Calculated properties

Crystal, Space group, Case, Method, Remark, Specific surface energy [J/m2]
Ta4WC5, C2/m, "(100) surface plane, 18.0 Å film", vdW-DF-cx, doubtful: it includes the strain energy of another functional's geometry, 3.71